First-principles data

Al3B4N7 (R3m), C substituting for N (site 2 of 7), 4.76% C
functional: r2SCAN
lattice parameter along the a axis: 2.820 Å
unit-cell edge length c: 48.20 Å
mean dopant-site bond length (CN = 4): 1.791 Å
relative change in volume per atom: 0.675 %

Rb₂GeClBr₃ (#71), (1 0 0) surface plane, 12.9 Å thick film
functional: HSE06
mean nearest-neighbour distance: 2.898 Å
z_max − z_min of the slab's atomic positions: 10.61 Å
smallest interatomic separation: 2.435 Å

Sn₂Pt₃ (#63), Cd replacing Sn (7-fold site), substitution level 1/12
functional: rev-vdW-DF2
D(E) averaged from about 0.4 eV below to about 0.4 eV above E_F: 0.405 states/eV per atom

VNb₂Ge₆ (#21)
functional: HSE06
formation energy per atom: -0.32 eV/atom

La3SnSb2 (Immm)
functional: PET-MAD-S 1.6 (machine-learned potential)
arithmetic mean of the Voigt and Reuss shear moduli: 22.35 GPa
Young's modulus (Voigt–Reuss–Hill average): 57.51 GPa
ν_VRH: 0.287
aggregate compressional wave velocity V_P: 3.501 km s⁻¹
shear sound speed (polycrystalline): 1.914 km s⁻¹
θ_D from the mean sound velocity: 193.6 K

PdBaI₄O₁₂ (#1), F replacing O (site 4 of 12), x_F = 8.33%
functional: HSE06
remark: doubtful: the result may have an error that comes from the set-up or the analysis
maximum site-projected spin moment: 0.164 μB

half-Heusler SnPtMg, neutral Sn monovacancy, 24-atom supercell, elemental reference states
functional: optB86b-vdW
remark: doubtful: it includes the strain energy of another functional's geometry
defect formation energy: 2.67 eV

Y3Zn2Ga (P4/mmm), neutral Y-on-Zn antisite, 24-atom cell, from the pure elements
functional: r²SCAN+D3(BJ)
defect formation energy: 2.27 eV